| formula | symmetry | theory | remark | total magnetic moment per atom [μB/atom] |
|---|---|---|---|---|
| Pd6SiSb | Pmc2_1 | r2SCAN | - | 0.0 |
| NaSc6Hf2N9 | R3m | r2SCAN | - | 0.0 |
| W2Re | C2/m | r2SCAN | - | 0.0 |
| La2SnO | I-42d | r2SCAN | - | 0.0 |
| Na3Li8CuAl12O24 | P-3m1 | HSE06 | - | 0.0 |
| CsK3Si2As4 | C2/m | r2SCAN+rVV10 | - | 0.0 |
| Sc13Ge16 | Cmcm | r2SCAN | - | 0.0 |
| RuRh4Pd2 | R-3m | PBEsol | - | 0.0 |
| Pb5Zr12N8 | P-6m2 | r2SCAN | - | 0.0 |
| Ti17O32 | Imm2 | r2SCAN | the magnetic order is undecided | 0.0 |
| Heusler MgNi2In | Fm-3m | r2SCAN | - | 0.0 |
| La3SiTe2 | I4/mmm | r2SCAN+rVV10 | - | 0.0 |
| Ni3IrAs4S4 | P1 | OFR2 | - | 0.0 |
| ordered Hg0.25Zn0.75S | Pmn2_1 | r2SCAN+rVV10 | - | 0.0 |
| LiCuGa2O4 | Pc | r2SCAN | - | 0.0 |
| Gd4InAl3Ta2O16 | P21 | r2SCAN+rVV10 | the magnetic order is undecided | 0.0 |